Calculated properties

* Fr2HF in No. 141: r2SCAN+rVV10 atomic volume 30.1 A^3/atom
* Pd5Pt3 in No. 166: r2SCAN real relative permittivity (n² − k²) at 633 nm -21, imaginary permittivity ε″ at 633 nm 19
* Hf2TiNi3 in Pmmn: r2SCAN unscreened free-electron (Drude) plasma energy 3.57 eV, unscreened plasma energy (minimum over polarisation directions) 2.15 eV, lowest plasmon energy 16.02 eV, solar absorptance α_s (opaque) 43 %, visible transmittance T_vis at a film thickness of 10 nm 24 %, energy width ΔE of the hyperbolic window 0.00 eV
* Ti2CuZn8 in C2/m: r2SCAN N_3d(E_F) of Ti in states/(eV·Ti atom) 1.00, N_3d(E_F) of Cu in states/(eV·Cu atom) 0.053, N_3d(E_F) of Zn in states/(eV·Zn atom) 0.008
* Ti2Co3Zn2 in No. 166: r2SCAN magnetization M 0.00 Bohr magnetons per atom
* BaMg11Au in No. 12: r2SCAN ε_2^inter(3 eV) 5.4, ε_2^inter(5 eV) 1.5
* PdCuZnIn in No. 216: r2SCAN In 5s orbital occupancy per atom 1.3, occupied In 5s band centre relative to E_F -6.68 eV, In 5p orbital occupancy per atom 2.8, occupied In 5p band centre relative to E_F -3.64 eV
* LaAu3In4 in P4/mmm: r2SCAN atomic volume 23.8 A^3/atom
* Cu2Au3Zn in Cmmm: r2SCAN CIELAB lightness 89, CIE 1976 a* coordinate 4, CIE b* 21, CIELAB chroma C* 21
* Sc5Ga2Sb in No. 140: r2SCAN formation energy from the elements -0.73 eV/atom
* Ni2Pd8Al in No. 12: r2SCAN worst-axis ρ_0λ 14.3 ×10⁻¹⁶ Ω m², current spin polarisation P 40 %
* Sr2PtCu2 in No. 71: r2SCAN ε_2^inter(3 eV) 9.0, ε_2^inter(5 eV) 4.7
* Zr2ZnAl2 in No. 12: r2SCAN stiffness matrix element C44 111 GPa, stiffness matrix element C55 41.3 GPa, stiffness matrix element C66 77.0 GPa, stiffness matrix element C15 3.6 GPa, stiffness matrix element C25 -9.7 GPa, stiffness matrix element C35 4.2 GPa
* La4CoMn3O12 in No. 2: r2SCAN+U average Bader charge of La 2.16 e, average Bader charge of Co 1.42 e, average Bader charge of Mn 1.86 e, average Bader charge of O -1.30 e
* Ba2EuNbO6 in No. 15: r2SCAN DOS effective mass m_d* of the conduction band 7.7 m_e, N_c at 300 K 5.4e+20 per cm³, CB1–CB2 separation within the CBM spin channel 0.00 eV, energy distance to the bottom of the conduction band of opposite spin 2.44 eV, effective hole mass 3.8 m_e, hole DOS effective mass 4.2 m_e
* ScZn5 in No. 191: r2SCAN CIELAB lightness 77, CIE 1976 a* coordinate 0.00, CIE b* 2, CIELAB chroma C* 2
* Rb3Pm2DyTe6 in No. 12: r2SCAN+rVV10 CBM effective mass 0.49 m_e
* MnH10C8O12 in No. 2: r2SCAN+U+rVV10 bulk modulus K 32 GPa
* Sr2CuGa7 in No. 115: r2SCAN atomic volume 20.2 A^3/atom
* TiNiCu in No. 107: r2SCAN Ti 3d orbital occupancy per atom 3.0, occupied Ti 3d band centre relative to E_F -2.38 eV, Ni 3d orbital occupancy per atom 8.8, occupied Ni 3d band centre relative to E_F -2.16 eV, Cu 3d orbital occupancy per atom 9.6, occupied Cu 3d band centre relative to E_F -3.63 eV
* Ba2SrUO6 in No. 14: r2SCAN shifted to the HSE06 gap + spin-orbit coupling 589 nm refractive index for polarization 48° off the c-axis 1.95, index of refraction for b-polarized light (589 nm) 1.95, refractive index at 589 nm in a direction 13° from the a axis 1.97
* C11H11BrN2O2S in No. 2: r2SCAN+rVV10 Pugh's ductility index (B/G) 2.46, longitudinal speed of sound 3.30 km/s, shear sound velocity 1.70 km/s, average speed of sound 1.90 km/s, T_Debye 257 K, minimum lattice thermal conductivity κ_min 0.77 W/(m·K)
* Mg6AgZn5 in No. 65: r2SCAN formation energy from the elements -0.09 eV/atom
* CaLuCuTe3 in No. 11: r2SCAN+rVV10 Lu 5d orbital occupancy per atom 2.0, Lu 4f orbital occupancy per atom 14, occupied Lu 4f band center relative to the valence band maximum -5.51 eV, Cu 3d orbital occupancy per atom 9.8, occupied Cu 3d band center relative to the valence band maximum -2.44 eV, Te 5s orbital occupancy per atom 1.8
* La2Pt4CuGa3 in No. 115: r2SCAN average Bader charge of La 1.67 e, average Bader charge of Pt -1.17 e, average Bader charge of Cu 0.07 e, average Bader charge of Ga 0.43 e
* CaLaPd2P2 in P63/mmc: r2SCAN wavelength of the reflectance dip 550 nm, reflectivity at the bottom of the spectral dip 34 %
* Na3ScAl2Se6 in No. 12: r2SCAN DOS effective mass m_d* of the conduction band 4.2 m_e, N_c at 300 K 2.1e+20 per cm³, energy difference between the first and second conduction bands 0.19 eV, effective hole mass 1.0 m_e, hole DOS effective mass 2.2 m_e, effective density of states in the valence band at 300 K 8.5e+19 per cm³
* ErFe2B2 in No. 139: r2SCAN CIELAB lightness 78, CIE 1976 a* coordinate -2, CIE b* 3, CIELAB chroma C* 4
* MnNpO4(OH)2 in No. 2: r2SCAN formation energy from the elements -1.99 eV/atom
* AST zeolite SiO2 in Fm-3m: HSE06 theoretical band gap 7.28 eV; vs expt.: SiO2 (quartz, P3121): band gap = 9.0 eV (approximate)
* LaNiScS3 in No. 11: r2SCAN S 3p orbital occupancy per atom 4.7, occupied S 3p band centre relative to E_F -4.59 eV
* Ca2NAt in R-3m: r2SCAN N 2p orbital occupancy per atom 4.9, occupied N 2p band center relative to the valence band maximum -0.78 eV, At 6p orbital occupancy per atom 5.7, occupied At 6p band center relative to the valence band maximum -2.88 eV